* pyridine adsorbed on fluorinated wurtzite ZnO(0001), with 5.6 bridging F per nm², associative (non-dissociative) adsorption at 0.92 nm⁻²: RPBE-D3//r2SCAN+rVV10 (remark: not checked against measurements; the slab has an unscreened polarization field; a bond of the surface opens) adsorption energy, defined as E(adsorbate/surface) − E(surface) − E(free adsorbate) -1.38 eV
* CH3C(CH3)NCHCH2 adsorbed on the Al-terminated Ni2Al3(10-11) surface: r2SCAN+rVV10//rev-vdW-DF2 (remark: the same calculation in rev-vdW-DF2 missed its lab check) energy of adsorption (negative = exothermic) -3.06 eV, formation energy relative to CH4(g), NH3(g) and H2(g) 3.54 eV
* Al(N(CH3)2)3 adsorbed on Al-terminated NiAl(100): r2SCAN+rVV10//rev-vdW-DF2 (remark: the same calculation in rev-vdW-DF2 missed its lab check) energy of adsorption (negative = exothermic) -3.63 eV, formation energy taking Al(s), CH4(g), NH3(g) and H2(g) as the reference states 2.09 eV
* RuCp2 adsorbed on hydroxylated MgO(111), with 13.1 bridging OH per nm², associative (non-dissociative) adsorption at 1.09 nm⁻²: ωB97M-V//r2SCAN+rVV10 (remark: not checked against measurements) adsorption energy, defined as E(adsorbate/surface) − E(surface) − E(free adsorbate) -0.68 eV
* O3 on cubic (zinc-blende) ZnS(110) precovered with one H2S per top Zn site, of which one third is dissociated as SH + H, associative (non-dissociative) adsorption at 0.82 nm⁻²: r2SCAN+rVV10 (remark: not checked against measurements; at best metastable, as a reacted form is lower in r2SCAN+rVV10) adsorption energy, defined as E(adsorbate/surface) − E(surface) − E(free adsorbate) -0.49 eV
* CF2 adsorbed on Ge(100)-(2×1) with one SH and one H per dimer, all SH on the same side of the row, associative (non-dissociative) adsorption at 0.78 nm⁻²: rev-vdW-DF2//r2SCAN+rVV10 (remark: not checked against measurements; at best metastable, as a reacted form is lower in r2SCAN+rVV10) adsorption energy, defined as E(adsorbate/surface) − E(surface) − E(free adsorbate) -0.23 eV
* SiH4/WSi2(112) adsorption system (tetragonal phase, Si-terminated, 14.5 Si/nm² preadsorbed), supercell area of 1.24 nm²: optB88-vdW//rev-vdW-DF2 (remark: the same calculation in rev-vdW-DF2 missed its lab check on clean surfaces; the surface itself rearranges; the layer rearranges into a lower form than its reference; an adsorbed state may be short-lived; the search may have missed a lower arrangement of the layer) energy of adsorption (negative = exothermic) -0.51 eV, adsorption energy penalty vs. the clean surface (positive = weaker binding) -0.23 eV
* HfCp(NMe2)3 on bare Pd(111), associative (non-dissociative) adsorption at 0.95 nm⁻²: vdW-DF2 (remark: the same calculation in r2SCAN+rVV10 missed its lab check) adsorption energy, defined as E(adsorbate/surface) − E(surface) − E(free adsorbate) -1.20 eV
* Ru(cymene)(chd) adsorbed on Ru(10-15) precovered with 5.9 NH per nm², 1.69 nm² cell, chd: 1,3-cyclohexadiene, cymene: p-cymene: r2SCAN+rVV10//rev-vdW-DF2 (remark: the same calculation in rev-vdW-DF2 missed its lab check on clean surfaces; the layer rearranges into a higher form than its reference, and a lower one may exist; an adsorbate's ring lies on the surface, and has nearly left its metal; an adsorbed state may be short-lived; the search may have missed a lower arrangement of the layer) energy of adsorption (negative = exothermic) -2.92 eV, adsorption energy penalty vs. the clean surface (positive = weaker binding) 3.48 eV
* Cl adatom added to Al/Ir-terminated IrAl(110) precovered with Cl at 7.8 nm⁻², supercell area of 1.02 nm²: RPBE//rev-vdW-DF2 (remark: the same calculation in rev-vdW-DF2 missed its lab check on clean surfaces; the layer rearranges into a higher form than its reference, and a lower one may exist) energy of adsorption (negative = exothermic) -1.36 eV, adsorption energy penalty vs. the clean surface (positive = weaker binding) 1.42 eV
* GaEt3 adsorbed on bare β-Si3N4(0001), associative (non-dissociative) adsorption at 0.67 nm⁻²: HSE06-D3//r2SCAN+rVV10 (remark: not checked against measurements; partly dissociated, with a bond stretched by over 18%; the surface is metastable, as it has a lower form; at best metastable, as a reacted form is lower in r2SCAN+rVV10) adsorption energy, defined as E(adsorbate/surface) − E(surface) − E(free adsorbate) -3.88 eV
* acetylacetone (enol) adsorbed on GaN(0001), with three Cl for every four top Ga atoms, associative (non-dissociative) adsorption at 0.95 nm⁻²: HSE06-D3//r2SCAN+rVV10 (remark: not checked against measurements; the slab has an unscreened polarization field) adsorption energy, defined as E(adsorbate/surface) − E(surface) − E(free adsorbate) -0.52 eV
* SiCl2 adsorbed on Ni-terminated δ-Ni2Si(100) (axes b < a < c) precovered with 13.4 Si per nm², 1.05 nm² cell: RPBE//rev-vdW-DF2 (remark: the same calculation in rev-vdW-DF2 missed its lab check on clean surfaces; the surface itself rearranges; the layer rearranges into a higher form than its reference, and a lower one may exist) energy of adsorption (negative = exothermic) -1.56 eV, adsorption energy penalty vs. the clean surface (positive = weaker binding) 0.31 eV
* Al(CH3)3/Mo(110) with 2.3 acac nm⁻² preadsorbed, 1.75 nm² cell, acac: acetylacetonate: RPBE//rev-vdW-DF2 (remark: the same calculation in rev-vdW-DF2 missed its lab check on clean surfaces; the layer has a lower arrangement that the search missed) energy of adsorption (negative = exothermic) 0.76 eV
* aniline adsorbed on graphite(0001), coverage 0.77 per nm², intact: rev-vdW-DF2//r2SCAN+rVV10 adsorption energy, defined as E(adsorbate/surface) − E(surface) − E(free adsorbate) -0.57 eV
* 1,1,1,5,5,5-hexafluoro-2,4-pentanedione (enol tautomer) adsorbed on bare Cu(100), associative (non-dissociative) adsorption at 0.99 nm⁻²: rev-vdW-DF2 (remark: the same calculation in r2SCAN+rVV10 missed its lab check) adsorption energy, defined as E(adsorbate/surface) − E(surface) − E(free adsorbate) -0.96 eV
* Rh(C2H4)2(acac) adsorbed on Rh(211) precovered with 7.9 O per nm², 1.78 nm² cell, acac: acetylacetonate: r2SCAN+rVV10//rev-vdW-DF2 (remark: the same calculation in rev-vdW-DF2 missed its lab check on clean surfaces; the surface itself rearranges; the slab's lower magnetic state isn't used) energy of adsorption (negative = exothermic) -2.04 eV
* MeOH adsorbed on bare amorphous Al2O3, associative (non-dissociative) adsorption at 0.90 nm⁻²: RPBE-D3//r2SCAN+rVV10 (remark: not checked against measurements; one small patch, and a learned potential made the glass; at best metastable, as a reacted form is lower in r2SCAN+rVV10) adsorption energy, defined as E(adsorbate/surface) − E(surface) − E(free adsorbate) -1.23 eV
* SiI2 adsorbed on Si-terminated Mo3Si(110) precovered with 14.8 N per nm², 1.35 nm² cell: optB88-vdW//rev-vdW-DF2 (remark: the same calculation in rev-vdW-DF2 missed its lab check on clean surfaces; the surface itself rearranges; the layer rearranges into a lower form than its reference; the layer has a lower arrangement that the search missed; may include a further rebuilding of the surface) energy of adsorption (negative = exothermic) -0.55 eV
* SiMe3(NHSiMe3) adsorbed on a free monolayer of WS2, associative (non-dissociative) adsorption at 0.72 nm⁻²: r2SCAN+rVV10 (remark: not checked against measurements) adsorption energy, defined as E(adsorbate/surface) − E(surface) − E(free adsorbate) -0.52 eV
* SiF4 adsorbed at the a-HfO2 surface with an F density of 6.7 per nm², associative (non-dissociative) adsorption at 0.84 nm⁻²: rev-vdW-DF2//r2SCAN+rVV10 (remark: not checked against measurements; one small patch, and a learned potential made the glass; the surface is metastable, as it has a lower form; a bond of the surface opens) adsorption energy, defined as E(adsorbate/surface) − E(surface) − E(free adsorbate) -0.61 eV
* cyclo[CH(SiH3)CHCHCHCH]* on Si-terminated HfSi(210) (b < c < a setting): RPBE//rev-vdW-DF2 (remark: the same calculation in rev-vdW-DF2 missed its lab check) energy of adsorption (negative = exothermic) -0.60 eV, formation energy relative to SiH4(g), CH4(g) and H2(g) 6.08 eV
* AlH(CH3)2 adsorbed on Al-terminated RuAl(100) precovered with 13.0 F per nm², 1.07 nm² cell: rev-vdW-DF2 (remark: this method missed its lab check on clean surfaces; the surface itself rearranges) energy of adsorption (negative = exothermic) -1.68 eV
* Ni(EtCp)2 adsorbed on Ni/Si-terminated NiSi(111) precovered with 2.6 N(CH3)2 per nm², supercell area of 1.54 nm²: optB88-vdW//rev-vdW-DF2 (remark: the same calculation in rev-vdW-DF2 missed its lab check on clean surfaces) energy of adsorption (negative = exothermic) -1.81 eV, adsorption energy penalty vs. the clean surface (positive = weaker binding) 0.41 eV